TaMo15 in Pm-3m, (001)-plane biaxial strain: +1%; HSE06; mean atomic volume: 15.7 Å³/atom
CaPdSn4 in Cmcm; PBEsol; mean atomic volume: 24.4 Å³/atom
PuIn3 in P4/mmm; PET-OMat-S (machine-learned potential) (remark: not the ground state); mean atomic volume: 25.4 Å³/atom
Pb2NbSnO6 in P4/mmm; r²SCAN; mean atomic volume: 13.6 Å³/atom
RhCo2Ir2Al5 in P4/mmm; HSE06 (remark: doubtful); mean atomic volume: 12.7 Å³/atom
Li2AgF3 in P-3m1; LAK (remark: doubtful: the cell isn't fully relaxed); mean atomic volume: 10.1 Å³/atom
TaPt2Al5 in I4/mmm; r2SCAN+rVV10; mean atomic volume: 15.2 Å³/atom
Ta5MoCo4 in P4/mmm; MACE-MPA-0 (machine-learned potential); mean atomic volume: 14.8 Å³/atom